First-principles data

Crystal & Symmetry & System & Functional & Average electron effective mass [m_0] \\
\hline
ZrHfSi$_2$O$_8$ & Imm2, #44 & - & GGA-PBEsol & 1.15 \\
HfPtS$_4$ & P2/m, #10 & - & PBE+D3(BJ) & 0.41 \\
SrZnTe$_2$ & P3m1, #156 & under an applied pressure of 0.5 GPa & GGA-PBE & 0.11 \\
Sn$_3$GeSi$_2$N$_8$ & Pm, #6 & -1.2% isotropic strain within the (001) plane & GGA-PBEsol & 0.25 \\